Calculated properties

Compound, Symmetry, Method, Elastic constant C11 [GPa], Elastic constant C12 [GPa], Elastic constant C44 [GPa]
cubic Pd5Cu5B2, F-43m, r2SCAN meta-GGA, 260, 153, 65.3